Calculated properties

Formula, Symmetry, Case, Method, HSE06 interlayer binding energy without van der Waals correction [meV/Å²]
AlSiS3, "R-3, #148", "scheme: MBD-FI, parts: layers", the tool for HSE06 with many-body dispersion, -2.5
SnNaP, "R3m, #160", "scheme: MBD-FI, parts: layers", HSE06 without dispersion (on r²SCAN+rVV10's structures), 60.0
Ge2Si5H2, "Cm, #8", "scheme: MBD-FI, parts: layers", HSE06 without dispersion (on r²SCAN+D4's structures), -1.0
cobalt sesquioxide, "C2/c, #15", "scheme: MBD-FI, parts: layers", HSE06 without dispersion (on r²SCAN+U+rVV10's structures), -5.8
LiBiO2(OH)2, C2/m, "scheme: MBD-FI, parts: layers", HSE06 without dispersion (on r²SCAN+rVV10's structures), 28.4
VTeO4F, "P21, #4", "scheme: MBD-FI, parts: layers", HSE06 without dispersion (on r²SCAN+rVV10's structures), 3.9
Nb2SiSe4Cl3, "R3, #146", "scheme: MBD-FI, parts: layers", the tool for HSE06 with many-body dispersion, -2.2
Al4Cr5Se12, P2/m, "scheme: MBD-FI, parts: layers", HSE06 without dispersion (on r²SCAN+rVV10's structures), -1.7